DFT results

Formula, System, Method, Remark, Result
a-SiO2 (4.1 OH/nm²), "reaction O-H* + WCl5 → O-WCl4* + HCl at a full inhibitor layer of (dimethylamino)trimethylsilane (bound by SiMe3(NMe2) + H* → SiC3H9* + C2H7N; 2.8 per nm²), less one molecule per cell,, supercell area 1.45 nm², p_gas = 10 Pa", transition-state theory on r2SCAN+rVV10, not checked against measurements; one patch of a glass that a learned potential made; the slab has a lower form; with estimated vibrations, EA (Arrhenius) for volatile product desorption at 400 °C 0.51 eV; log10 of the frequency factor for desorption of the gaseous product in s⁻¹ at 400 °C 15.6; decadic logarithm of the rate constant for release of the gaseous product from the surface in s⁻¹ at 400 °C 11.7
a-HfO2 (6.7 OH/nm²), "reaction O-H* + WCl5 → O-WCl4* + HCl, supercell area 1.19 nm², p_gas = 10 Pa", transition-state theory on ωB97M-V//r2SCAN+rVV10, not checked against measurements; one patch of a glass that a learned potential made; other bonds change too; with estimated vibrations, EA (Arrhenius) for volatile product desorption at 250 °C 0.41 eV; decadic logarithm of the rate constant for release of the gaseous product from the surface in s⁻¹ at 250 °C 12.9